DFT results

At the SevenNet-l3i5 (machine-learned potential) level, InNb6Sn (P-4m2) ((2,2) superlattice) shows a Voigt–Reuss–Hill shear modulus of 40.89 GPa, a polycrystalline Young's modulus (Hill) of 112.9 GPa, a Poisson's ratio (Voigt–Reuss–Hill average) of 0.381, a polycrystalline longitudinal sound velocity of 4.955 km s⁻¹, a v_t (polycrystal) of 2.176 km s⁻¹ and a θ_D from elastic constants of 274.1 K.
According to EAM (force field), A15 PdTi3 has an atomic volume of 17.6 A^3/atom.